Simulation summary

With RPBE, we obtain for a dangling bond on a Si atom back-bonded to three O atoms near the interface between nitrided SiO$_2$ and Si(110) (6.1 Å into the amorphous SiO2 from interface 1, total charge 0, reaction: Si• + H2 → Si-H + H) (remark: one path at one site in one model; the same calculation in HSE06 missed its lab check) an initial-state energy on the reaction path, measured from the bare neutral dangling bond and isolated H$_2$ of 0.15 eV, an energy of the transition state with respect to the neutral dangling bond plus free H$_2$ of 0.70 eV, a FS energy referenced to the separated reactants, neutral dangling bond and gas-phase H$_2$ of 0.68 eV and an energy of the separated products relative to the separated reactants of 0.55 eV.